1. gaseous La(NMe2)3: PBE0-D3(BJ) dipole moment μ 0.38 D, energy of the highest occupied molecular orbital -5.25 eV, calculated E_LUMO − E_HOMO 4.17 eV, ZPE correction to the electronic energy 631.4 kJ/mol, standard molar entropy at 298 K 539 J/(mol K), strongest infrared absorption peak, harmonic wavenumber 2938 1/cm
2. anatase TiO2 supercell of 12 formula units with 4 Ti replaced by Al and 2 O vacancies, one special quasirandom structure, stress-free: HSE06 on r2SCAN+rVV10 geometries (remark: the same calculation in r2SCAN+rVV10 missed its lab check; these methods wrongly put other TiO2 phases below rutile) ΔE_tot w.r.t. the rutile-type phase -158.8 meV per formula unit
3. amorphous ternary oxide containing indium and gallium in a mole ratio of 3 to 1, O atom (bonded to 1 In and 2 Ga; 3.06 Å from the defect) at an O vacancy holding one H (charge +1; as H on metal; the missing O was bonded to 1 In and 2 Ga; nearest metals Ga at 1.8 Å, Ga at 2.2 Å, In at 2.3 Å, In at 3.2 Å and Ga at 3.2 Å): r2SCAN (remark: such values missed their lab check; a learned potential made the glass; the sign means little, as η is near 1) NQCC C_Q for ¹⁷O -4.24 MHz, EFG tensor asymmetry 0.92
4. gas-phase reaction MoH2Cp2 + SiCl(OSiH3)3 → MoH2CpCl + Si(OSiH3)3(cyclo[CHCHCHCHCH]), second reactant: a molecular model of a chloride; surface modeled: silica: ωB97M-V//ωB97X-D3(BJ) (remark: not checked against measurements) ΔH_rxn at 298 K 194.9 kJ/mol, Gibbs free energy change for the reaction at 100 °C and 1 bar 191.6 kJ/mol, Gibbs free energy change for the reaction at 200 °C and 1 bar 190.3 kJ/mol, Gibbs free energy change for the reaction at 300 °C and 1 bar 188.7 kJ/mol, Gibbs free energy change for the reaction at 400 °C and 1 bar 187.1 kJ/mol
5. an isolated pair of neutral Nb and Bi atoms, lowest electronic state found, relative to the separate atoms: scalar-relativistic LDA (remark: not checked against measurements; lacks spin-orbit coupling, which matters here) V(r = 1.1 Å) 193.4 eV, V(r = 1.2 Å) 129.0 eV, V(r = 1.3 Å) 86.77 eV, V(r = 1.4 Å) 58.17 eV, V(r = 1.5 Å) 38.55 eV, V(r = 1.6 Å) 24.80 eV
6. In-doped rocksalt GaN with 4.17% of the cation sites substituted, zero pressure, one Ga46In2N48 SQS: PBEsol (remark: the same calculation in r2SCAN+rVV10 missed its lab check) energy referenced to the wurtzite polymorph 847.7 meV per formula unit
7. bare Cu(110), reaction MoO2Cl2 → MoO2Cl* + Cl* (dissociative adsorption), 1.08 nm² cell: rev-vdW-DF2//r2SCAN+rVV10 (remark: not checked against measurements; a structure isn't fully relaxed) best-site reaction energy, separated reactants to product (best of the sites found) -2.21 eV
8. decomposition of surface-bound CH3CH(CH2)OH to surface-bound CH3C(CH2)OH and hydrogen adatom on Ni(111): harmonic transition-state theory on RPBE//rev-vdW-DF2 log10(kf/s⁻¹) at 200 °C 7.7, log10(kf/s⁻¹) at 300 °C 8.6, log10(kf/s⁻¹) at 400 °C 9.2, log₁₀(k_−1/s⁻¹), reverse step, per site with θ = 1 for each reacting adsorbate, T = 300 °C 6.2